DFT results

* chalcopyrite magnesium germanium phosphide, Bi_P, 1 of 20 replaced: DD-RSH-CAM+SOC calculated largest E_g near the Fermi energy 1.842 eV, calculated HOMO-LUMO energy gap ΔE_HL 1.842 eV; vs experiment: undoped MgGeP2 (sphalerite, F-43m): band gap = 2.0 eV
* Al2Si2O7 (space group P21/c, No. 14), Si_Al⁰, 44-atom host supercell: HSE06 calculated largest E_g near the Fermi energy 3.184 eV, calculated HOMO-LUMO energy gap ΔE_HL 2.405 eV, total magnetic moment per cell 1 Bohr magnetons, highest spin moment of any atom 0.365 Bohr magnetons
* Rb3FeO3 (space group C2/m), Cd substituting for Fe, 1 in 4: PBEsol (remark: doubtful) calculated largest E_g near the Fermi energy 0.639 eV
* CaCo2P2 (space group P3221): HISS (remark: doubtful: the k-points may have missed a band edge, or a crossing of bands) calculated largest E_g near the Fermi energy 0.903 eV, calculated HOMO-LUMO energy gap ΔE_HL 0.903 eV
* Sr4FeSbO8 (space group Cmmm, No. 65), Vac_O⁰ (next to 1 Fe), 28-atom host supercell: HSE06 (remark: not the ground state; doubtful) calculated largest E_g near the Fermi energy 0.886 eV
* Ag6SiSO8 (space group I41/amd, No. 141), Hg_Ag (5-fold site), 1 of 12 replaced: r2SCAN+D3(BJ) calculated largest E_g near the Fermi energy 0.365 eV, calculated HOMO-LUMO energy gap ΔE_HL 0.000 eV
* ilmenite nickel titanate, Mg_Ni, 1 of 8 replaced: HSE06 (remark: not the ground state) calculated largest E_g near the Fermi energy 3.999 eV, calculated HOMO-LUMO energy gap ΔE_HL 3.999 eV, total magnetic moment per cell 14 Bohr magnetons, highest spin moment of any atom 1.734 Bohr magnetons
* Na3Ca3InP4 (space group P63mc, No. 186), Al_In, 1 of 4 replaced: r2SCAN calculated largest E_g near the Fermi energy 1.345 eV, calculated HOMO-LUMO energy gap ΔE_HL 1.345 eV